Simulation summary

V_Si near the SiO2/Si(001) interface, model 3, 0.5 Å into the Si from interface 1, at a site bonded to 4 Si by TASK (remark: one site in one model; shallow levels aren't counted; includes a wider rearrangement of the stack) => equilibrium charge state for any Fermi level position in the Si gap 0.00 e
interstitial O near the interface of HfO2/SiO2 on Si(001), 0.9 Å into the amorphous HfO2 from interface 2, the first interface of SiO2 with HfO2, bonded to 1 Hf + 1 O + 1 Si at charge 0, bonded to 1 Hf + 2 Si at charge -2 by DFT-r2SCAN (remark: one site in one model; shallow levels aren't counted; includes a wider rearrangement of the stack; the defect moves or rebonds away from this site; its depth differs with its charge) => equilibrium charge state for any Fermi level position in the Si gap -2 e
Si dangling bond (backed by three Si) with added OH near the Al2O3/Si(001) interface, 0.6 Å into the Si from interface 2, the lower (001) face of Si against Al2O3 by DFT-r2SCAN (remark: one site in one model; shallow levels aren't counted; a lower structure may be missing; its depth differs with its charge) => equilibrium charge state for any Fermi level position in the Si gap 0.00 e
Si dangling bond (Si_3≡Si•) with added Cl near the Si2N2O/Si(001) interface, 1.0 Å into the Si from interface 2 by DFT-HSE06 (remark: one site in one model; shallow levels aren't counted; a lower structure may be missing) => equilibrium charge state for any Fermi level position in the Si gap 0.00 e
O_i near the interfaces of the Hf0.5Zr0.5O2/SiO2/Si(001) stack, 6.5 Å into the Si from interface 1, the upper (001) face of Si against SiO2, bonded to 2 Si at charge 0 by DFT-HSE06 (remark: one site in one model; shallow levels aren't counted) => equilibrium charge state for any Fermi level position in the Si gap 0.00 e
an N dangling bond (backed by two Si) with S in place of the N near the interface of Si3N4 on Si(001), 0.4 Å into the amorphous Si3N4 from interface 1 by HISS (remark: one site in one model; shallow levels aren't counted; its depth differs with its charge) => equilibrium charge state for any Fermi level position in the Si gap 0.00 e